Calculated properties

At the r2SCAN level, an O atom (bonded to 3 In; 3.02 Å from the defect) at an O vacancy holding one H (charge +1; as H on metal; the missing O was bonded to 2 In and 1 Ga; nearest metals Ga at 2.0 Å, In at 2.4 Å, In at 2.7 Å, In at 3.1 Å and In at 3.3 Å) in a-In–Ga–Zn–O with cation ratio In:Ga:Zn = 10:1:1 (remark: such values missed their lab check; a learned potential made the glass) shows a C_Q (e²qQ/h) of ¹⁷O of 6.50 MHz and a quadrupole asymmetry parameter η of 0.34.